Computed values

(11-20)-oriented Ti4AuC2As surface [P-6m2, No. 187], 7.7-Å-thick slab by r2SCAN+SOC (remark: doubtful: it includes the strain energy of another functional's geometry) => surface energy σ 2.0 J/m²
Cd2SeTe [P4/nmm], (100) surface, 6.2 Å film by DFT (LDA) (remark: doubtful: it includes the strain energy of another functional's geometry) => surface energy σ 0.7 J/m²
(001)-oriented Hf3TiIn surface [Cmcm, No. 63], 8.7-Å-thick slab by GAM (remark: doubtful: it includes the strain energy of another functional's geometry) => surface energy σ 2.0 J/m²
CaRu2GeAs [I4mm], (100) surface, 8.4 Å film by SevenNet-l3i5 (machine-learned potential) => surface energy σ 1.4 J/m²